Simulation summary

HSE06 hybrid DFT gives WNi$_2$ (Immm, no. 71) a bulk modulus of 279 GPa.
HSE06+D3(BJ) gives Sn$_2$TaSe$_4$Te$_2$ (C2/m, no. 12) ((001)-plane biaxial strain: -0.5%) a volume of 25.3 Å³/atom.
DFT (PBEsol) gives Ba4Sr2ZrO8 (I4/mmm) a mean electronic relative permittivity of 3.911, a long-wavelength refractive index (mean over directions) of 1.978 and a birefringence (extraordinary less ordinary index) of 0.004.
HSE12s predicts that YZrB$_4$ (P6/mmm, no. 191) (superlattice with 1/1 periodicity) has a volume of 11.0 Å³/atom.